At the r2SCAN meta-GGA level, monoclinic Ag₃Cu₂Pd₄ (C2/m, No. 12) shows a Pd 4d partial density of states at the Fermi level per eV per Pd atom of 0.58, a Cu 3d partial density of states at the Fermi level per eV per Cu atom of 0.15 and an Ag 4d partial density of states at the Fermi level per eV per Ag atom of 0.064.
According to r2SCAN meta-GGA, cubic GaZnRhCr (F4̄3m, No. 216) has a Cr 3d partial density of states at the Fermi level per eV per Cr atom of 0.49, a Rh 4d partial density of states at the Fermi level per eV per Rh atom of 0.37, a Zn 3d partial density of states at the Fermi level per eV per Zn atom of 0.011, a Ga 4s partial density of states at the Fermi level per eV per Ga atom of 0.029 and a Ga 4p partial density of states at the Fermi level per eV per Ga atom of 0.20.
At the r2SCAN meta-GGA level, TaNb2Ru3 (Pmma) shows a Ta 5d partial density of states at the Fermi level per eV per Ta atom of 0.14, a Nb 4d partial density of states at the Fermi level per eV per Nb atom of 0.45 and a Ru 4d partial density of states at the Fermi level per eV per Ru atom of 0.22.
According to r2SCAN meta-GGA, monoclinic AuLa₄O₇ (C2/m, No. 12) has a La 5d partial density of states at the Fermi level per eV per La atom of 0.003, a La 4f partial density of states at the Fermi level per eV per La atom of 0.002, an Au 5d partial density of states at the Fermi level per eV per Au atom of 0.19 and an O 2p partial density of states at the Fermi level per eV per O atom of 0.029.
According to r2SCAN meta-GGA, monoclinic CuPdBa₃ (P2₁/m, No. 11) has a Ba 5d partial density of states at the Fermi level per eV per Ba atom of 0.74, a Pd 4d partial density of states at the Fermi level per eV per Pd atom of 0.082 and a Cu 3d partial density of states at the Fermi level per eV per Cu atom of 0.047.
According to r2SCAN meta-GGA, NiPd5Pt6 (Immm) has a Ni 3d partial density of states at the Fermi level per eV per Ni atom of 1.29, a Pd 4d partial density of states at the Fermi level per eV per Pd atom of 1.17 and a Pt 5d partial density of states at the Fermi level per eV per Pt atom of 1.20.
According to r2SCAN meta-GGA, tetragonal InNi₄Ca₂Si₃ (P4̄m2, No. 115) has a Ca 3d partial density of states at the Fermi level per eV per Ca atom of 0.43, a Ni 3d partial density of states at the Fermi level per eV per Ni atom of 0.59, an In 5s partial density of states at the Fermi level per eV per In atom of 0.048, an In 5p partial density of states at the Fermi level per eV per In atom of 0.46 and a Si 3p partial density of states at the Fermi level per eV per Si atom of 0.49.
According to r2SCAN meta-GGA, tetragonal GaZn₂Ni₅B₂ (P4/mbm, No. 127) has a Ni 3d partial density of states at the Fermi level per eV per Ni atom of 0.49, a Zn 3d partial density of states at the Fermi level per eV per Zn atom of 0.008, a Ga 4s partial density of states at the Fermi level per eV per Ga atom of 0.038, a Ga 4p partial density of states at the Fermi level per eV per Ga atom of 0.24 and a B 2p partial density of states at the Fermi level per eV per B atom of 0.26.